First-principles data

cubic Sr2NiTaO6 [Fm-3m] by WC => total magnetic moment per atom 0.10 Bohr magnetons per atom
monoclinic Zr2TiTe6 [C2/m] by rev-vdW-DF2 => volume per atom 28.8 Å³/atom